First-principles data

(111)-oriented Sn$_3$PbO$_5$ surface [P2$_1$, monoclinic]
functional: r2SCAN
γ$_{surf}$: 0.07 J/m^2

Zr3Si [P42/n], (310) surface
functional: PBEsol
γ$_{surf}$: 2.06 J/m^2

(10-13)-oriented Ni$_3$W$_2$Si Laves phase surface
functional: r2SCAN
γ$_{surf}$: 3.11 J/m^2

(103)-oriented kesterite-type InZn$_2$CuS$_4$ surface
functional: r2SCAN
γ$_{surf}$: 0.65 J/m^2

(01-12)-oriented Fe$_9$Lu$_2$Er surface [R-3m, rhombohedral]
functional: r2SCAN
γ$_{surf}$: 1.86 J/m^2

Al8BiAs7(311) [F-43m]
functional: r2SCAN+rVV10
γ$_{surf}$: 1.10 J/m^2

(10-11)-oriented Fe$_9$Zr$_2$Th surface [R-3m, rhombohedral]
functional: r2SCAN
γ$_{surf}$: 2.26 J/m^2

HfZrCuSi4 [Cmcm], (101) surface
functional: r2SCAN
γ$_{surf}$: 1.89 J/m^2

(0001)-oriented γ-Nb$_5$Si$_3$ surface
functional: r2SCAN
γ$_{surf}$: 2.03 J/m^2

Gd3MgO [Pm-3m], (221) surface
functional: r2SCAN+rVV10
γ$_{surf}$: 1.17 J/m^2

(201)-oriented Th$_5$Si$_4$ surface [P4$_1$2$_1$2, tetragonal]
functional: r2SCAN
γ$_{surf}$: 1.37 J/m^2

(110)-oriented Ni$_5$ZrO$_{10}$B$_2$ surface [Pnma, orthorhombic]
functional: r2SCAN+U
remark: may be polar
γ$_{surf}$: 1.29 J/m^2

(20-1)-oriented CoZr$_2$Si$_2$ surface [C2/m, monoclinic]
functional: r2SCAN+rVV10
γ$_{surf}$: 2.11 J/m^2

TiW7 [P4/mmm], (201) surface
functional: r2SCAN
γ$_{surf}$: 3.70 J/m^2

(010)-oriented GaZnAgS$_3$ surface [Cm, monoclinic]
functional: r2SCAN
γ$_{surf}$: 0.41 J/m^2

(210)-oriented RhTaGe surface [Pnma, orthorhombic]
functional: r2SCAN
γ$_{surf}$: 1.98 J/m^2

(10-13)-oriented Ga$_5$Mg surface [P6/mmm, hexagonal]
functional: r2SCAN+rVV10
remark: perhaps lowered by a distortion
γ$_{surf}$: 0.22 J/m^2

(100)-oriented Cd$_{24}$Mg$_7$SrTe$_{32}$ surface [Fmm2, orthorhombic]
functional: r2SCAN
γ$_{surf}$: 0.29 J/m^2

(111)-oriented Ir$_2$Zr$_4$N surface [Fd-3m, cubic]
functional: r2SCAN
γ$_{surf}$: 2.06 J/m^2

(02-21)-oriented Ag$_4$MgSc$_3$ surface [R-3m, rhombohedral]
functional: r2SCAN
γ$_{surf}$: 1.32 J/m^2

LiNdO2 [P21/c], (110) surface
functional: r2SCAN
γ$_{surf}$: 0.99 J/m^2

(10-11)-oriented Rh$_2$Y surface [P6$_3$/mmc, hexagonal]
functional: r2SCAN+rVV10
γ$_{surf}$: 2.16 J/m^2

(041)-oriented TiSe$_5$ surface [Cmcm, orthorhombic]
functional: r2SCAN+D4
γ$_{surf}$: 0.22 J/m^2

(12-32)-oriented MoSr$_3$O$_6$ surface [R-3, rhombohedral]
functional: r2SCAN
γ$_{surf}$: 0.88 J/m^2

(121)-oriented SnHg$_2$SiAs$_4$ surface [I-4, tetragonal]
functional: r2SCAN+rVV10
γ$_{surf}$: 0.66 J/m^2

(100)-oriented Zn$_4$Ir$_2$Pr surface [P4$_2$/mnm, tetragonal]
functional: r2SCAN
γ$_{surf}$: 1.25 J/m^2

(01-1)-oriented Bi$_{16}$GeO$_{40}$S$_7$ surface [P1, triclinic]
functional: r2SCAN
γ$_{surf}$: 0.50 J/m^2

(20-1)-oriented Zr$_8$N$_7$ surface [C2/m, monoclinic]
functional: r2SCAN
γ$_{surf}$: 1.61 J/m^2

(111)-oriented Sc$_7$Ag$_8$YBa$_{16}$O$_{32}$ surface [I4/mmm, tetragonal]
functional: r2SCAN
γ$_{surf}$: 0.88 J/m^2

NiMo17N36 [R3m], (01-15) surface
functional: r2SCAN
γ$_{surf}$: 2.32 J/m^2

(110)-oriented Nb$_8$Co$_8$BeSr$_{15}$O$_{48}$ surface [P1, triclinic], no spin
functional: r2SCAN+U
remark: may be polar
γ$_{surf}$: 1.75 J/m^2

(131)-oriented Nb$_5$TiC$_6$ surface [C2/m, monoclinic]
functional: r2SCAN
γ$_{surf}$: 1.63 J/m^2